First-principles data

A Zn atom (bonded to 4 O; 2.57 Å from the defect) at interstitial H (charge -1; as a hydroxyl; nearest metals Zn at 2.5 Å, Ga at 2.6 Å, Zn at 2.6 Å, Zn at 2.6 Å and Zn at 2.6 Å) in amorphous Ga-Zn mixed oxide with a molar Ga-to-Zn ratio of 1:1 was studied in DFT-r2SCAN (remark: not checked against measurements; a learned potential made the glass; it may ionize in a larger cell; metals trap two of the electrons, and in HSE06 such forms are almost never as stable as charge +1; includes a lasting rearrangement of the glass; without the cell's charged background, about 0.2 eV higher per unit of positive charge; with the core hole its sign may differ), where its initial-state Zn 1s binding-energy shift (relative to its element's mean in the defect-free film) equals 0.20 eV and its initial-state Zn 1s binding-energy shift (relative to the same atom without the defect) equals -0.16 eV.
Within harmonic transition-state theory on RPBE//rev-vdW-DF2, the elementary step HCOOH* → CHOH* + O* on F-covered Ir(111) with 11.6 preadsorbed F atoms per nm² (1.03 nm² cell) is found to have a log10 of the forward rate constant in s⁻¹ (200 °C) of -9.0, a log10 of the forward rate constant in s⁻¹ (300 °C) of -5.3, a log10 of the forward rate constant in s⁻¹ (400 °C) of -2.6 and a log10 of the backward rate constant in s⁻¹ (300 °C, per site at unit coverages) of 0.3.